Simulation summary

Q: What does r²SCAN+rVV10 give for the reaction Si-O + HF → Si-F + H-O of one molecule with one Si-O bond in amorphous SiO2 of low density (at one 1.61 Å bond picked for a low transition state, with the attacked Si bonded to 4 O, and the leaving O to 2 Si at an angle of 125° to the bond) (remark: the glass is a bond-switching model; the highest of 2 saddles)?
A: The zero-point correction to ETS, with the free gas and the empty glass as reference is -0.01 eV.